Simulation summary

[BEEF-vdW] MnNi5Ga4 (space group P4/mmm): volume per atom = 12.6 A^3/atom
[DFT (PBEsol)] Sr2Au4AgSn3 (space group P-4m2): volume per atom = 24.0 A^3/atom
[DFT (PBEsol)] KNaZnCdSbAs (space group P3m1): heat of formation = -0.33 eV/atom
[DFT (PBEsol)] B6P3BiSb2 (space group P3m1): elastic constant C33 = 305.2 GPa, elastic constant C44 = 86.67 GPa, Poisson's ratio (Hill) = 0.194, speed of sound (longitudinal, polycrystalline) = 6.651 km/s, v_t (polycrystal) = 4.098 km/s, elastic-constant Debye temperature T_D = 545.6 K
[rVV10] Ne (space group Im-3m), under biaxial strain of +1% in the (001) plane: strain energy E_s = -0.016 meV atom⁻¹, mean in-plane normal stress in the tension-positive convention = -0.007 GPa
[r²SCAN+rVV10] CsTiS2 (space group R3m): spin polarization near E_F = 91.40 %, largest on-site spin moment = 0.831 Bohr magnetons
[DFT-LDA] quaternary Heusler MnRhCoSn (space group F-43m) (remark: doubtful: it includes the strain energy of another functional's geometry): heat of formation = -0.10 eV/atom
[DFT (PBEsol)] Ag3GeS4 (space group Pmn21), +1% uniaxial strain along [001]: R at 589 nm = 19.32 %, refractive index n (λ = 589 nm) = 2.517, extinction coefficient at 589 nm = 0.330, refractive index n (λ = 193 nm) = 2.211, extinction coefficient at 193 nm = 1.579
[r2SCAN meta-GGA] Cd3Cu3TeS3Se2 (space group Cm): ρ = 5.403 g/cm3, mean distance to the closest neighbouring atom = 2.367 Å, length of lattice vector a = 17.58 Å, lattice parameter b = 3.990 Å, c lattice constant = 8.158 Å, conventional unit cell angle β = 102.3 °
[r2SCAN meta-GGA] Cu2Ge (space group Fm-3m): ρ = 7.454 g/cm3, mean distance to the closest neighbouring atom = 2.436 Å, length of lattice vector a = 5.625 Å, average Cu-site bond length (4 nearest neighbors) = 2.436 Å
[MACE-MPA-0 (machine-learned potential)] Mn2Fe2Pd3 (space group Imm2): bulk modulus B = 112 GPa
[HSE06 hybrid DFT] Ni2AuIn2 (space group P3m1) (remark: without LO-TO splitting): highest Γ-point phonon frequency = 226 cm⁻¹
[HSE06 hybrid DFT] Cu4In3Bi (space group Pmm2): electronic DOS in a window of about ±0.4 eV centered on the Fermi energy = 0.316 states/eV per atom
[HSE06 hybrid DFT] MgScAlTe4 (space group I-4), +0.5% uniaxial strain along [110]: volume per atom = 34.8 A^3/atom
[MACE-MPA-0 (machine-learned potential)] RuMoN2 (space group R-3m): heat of formation = 0.27 eV/atom
[r2SCAN meta-GGA] Y3Cu3AlIn2 (space group Ama2): volume per atom = 20.3 A^3/atom
[rev-vdW-DF2] Mo3VS2Se6 (space group Pm), under biaxial strain of +2.4% in the (001) plane: volume per atom = 20.3 A^3/atom
[MACE-MPA-0+D3(BJ) (machine-learned potential)] PtZr2S3Se3 (space group R3): Hill-averaged shear modulus G_H = 11.73 GPa, VRH Young's modulus = 31.78 GPa, elastic constant C11 = 79.30 GPa, elastic constant C12 = 48.07 GPa, elastic constant C13 = 20.85 GPa, elastic constant C33 = 34.89 GPa
[r2SCAN meta-GGA] LiF2H (space group R-3m): heat of formation = -2.49 eV/atom [experimental value: formation enthalpy = -225.22 kcal/mol (298 K)]
[MACE-MPA-0 (machine-learned potential)] CrPt2Sn (space group Fm-3m) (remark: not the ground state): softest optical mode frequency at q = 0 (negative if unstable) = 48.67 cm⁻¹
[MS2] Na2BrI, sheet (remark: doubtful): EA = 1.71 eV
[r2SCAN meta-GGA] Be4FeSn (space group F-43m): elastic constant C44 = 95.78 GPa, Poisson's ratio (Hill) = 0.222, speed of sound (longitudinal, polycrystalline) = 7.108 km/s, v_t (polycrystal) = 4.247 km/s, elastic-constant Debye temperature T_D = 651.6 K
[r2SCAN meta-GGA] Cd4ZnHgSe6 (space group P1): harmonic mean of the directional hole effective masses = 0.197 m0
[r2SCAN meta-GGA] Hf4CO (space group I41md): heat of formation = -1.31 eV/atom